First-principles data

Compound; Symmetry; Case; Method; Theoretical largest spacing between adjacent energy levels near the Fermi level [eV]; Theoretical gap between the highest occupied and lowest unoccupied levels [eV]; experiment
open-framework Si (Si24); Cmcm; -; HSE06; 1.145; 1.145; band gap = 1.35 eV (Si24, quasi-direct)
In4Ga2P3As3; Pm; neutral indium-on-gallium antisite (InGa) (next to 1 As and 3 P), 24-atom cell; HSE06; 0.988; 0.988; -